r²SCAN gives the Au₈AgIn₂(001) surface (Immm, #71) (11.8 Å thin film) a near-Fermi-level density of states (DOS, window half-width ≈ 0.2 eV) of 0.320 states/eV per atom.
optB86b-vdW predicts that MgPb₇Se₈ (C2/m, #12) (remark: doubtful: it includes the strain energy of another functional's geometry) has a ΔEf of -0.65 eV atom⁻¹.